{"compound": "AlN(10-10), with one NH2 on each top Al and one H on each top N", "system": "band of the C-H stretch of CH2 bonded to C and N (the 2nd highest in wavenumber of 3 such; one mode per cell) at the reacting site after the step N-H* + Hf(NEtMe)4 → N-Hf(NEtMe)3* + HNEtMe, 0.9 nm² cell", "method": "r2SCAN+rVV10", "remark": "noisy force constants; the product may have lower forms", "Cartesian force constant between the bond's two atoms (along the bond) [eV/Å²]": 27.3}